Calculated properties

| formula | space group | case | method | remark | surface formation energy [J/m^2] |
|---|---|---|---|---|---|
| Ag2Zn2Al | C2/c | (20-1) surface | r²SCAN | - | 0.91 |
| defect chalcopyrite Al2ZnTe4 | - | (110)-oriented surface | r2SCAN+rVV10 | may be polar | 0.62 |